RPBE//r2SCAN+rVV10 gives the reaction Zr* + 4 F* + 2 CH3OH(g) → Zr vacancy + ZrF2(OCH3)2(g) + 2 HF(g) at a top Zr atom (originally bonded to 6 F; already out on the surface, 6.4 Å from its lattice site) on fluorinated m-ZrO2(-111) with 18.0 F/nm² (on a reconstructed surface, cell area 1.33 nm²) (remark: r2SCAN+rVV10 missed its lab check on which materials etch; the surface has many rebuilt forms, and lower ones may exist; the surface is metastable, as it has a lower form) a net reaction energy per atom removed of 1.82 eV.